DFT results

| formula | system | theory | remark | core-level Ti 2p3/2 binding-energy shift (relative to Ti bonded to 4 N in gaseous Ti(NEt2)4) [eV] |
|---|---|---|---|---|
| hydroxylated anatase TiO2(001), with 4.7 terminal OH per nm² | Ti atom (in C12H30N3Ti; bonded to 3 N, and to O of the surface) of the adsorbed product of the step O-H* + Ti(NEt2)4 → O-Ti(NEt2)3* + HNEt2, coverage 0.78 per nm² | HSE06 ΔSCF on r²SCAN+rVV10 geometries | not checked against measurements; the real surface's full reconstruction is left out; the product may have lower forms; less sure for a transition metal in a compound | 0.38 |